{"formula": "Ti4InAl", "sg": "P-6m2", "xc": "LAK", "E_form [eV atom⁻¹]": -0.21}
{"formula": "Se4O9", "sg": "#148", "xc": "r2SCAN", "remark": "doubtful: it includes the strain energy of another functional's geometry", "E_form [eV atom⁻¹]": -0.55}
{"formula": "GeSiS2Se2", "sg": "C2", "xc": "vdW-DF-cx", "remark": "doubtful: it includes the strain energy of another functional's geometry", "E_form [eV atom⁻¹]": -0.43}
{"formula": "BaSr3AsGe3", "sg": "#25", "xc": "MS-PBEl", "remark": "doubtful: it includes the strain energy of another functional's geometry", "E_form [eV atom⁻¹]": -0.68}
{"formula": "NbCu2Al3", "sg": "#123", "xc": "r2SCAN+SOC", "E_form [eV atom⁻¹]": -0.25}
{"formula": "Hf4AuGeN2", "sg": "#187", "xc": "MACE-MPA-0 (machine-learned potential)", "E_form [eV atom⁻¹]": -1.13}
{"formula": "SrSnSb2O8", "sg": "C2/m", "xc": "WC", "remark": "doubtful: it includes the strain energy of another functional's geometry", "E_form [eV atom⁻¹]": -1.65}
{"formula": "Mg2Hg4TeSe5", "sg": "#8", "xc": "r2SCAN", "E_form [eV atom⁻¹]": -0.60}